DFT results

When a surface W atom (bonded to 10 W, and to 2 C of the adsorbate; level with the adsorbate-free surface's top heavy atom; one of 2 alike) beside intact adsorbed 3-hexyne on W(110) (clean surface) (coverage 0.88 × 10¹⁴ cm⁻²) is calculated with PBEsol ΔSCF on r²SCAN+rVV10 geometries (remark: its lab check passed, but had no case like this), the W 4f7/2 core-level binding energy relative to E_F (calibrated against one experimental peak) is 31.36 eV and the W 4f7/2 binding energy shift relative to the substrate peak is -0.03 eV.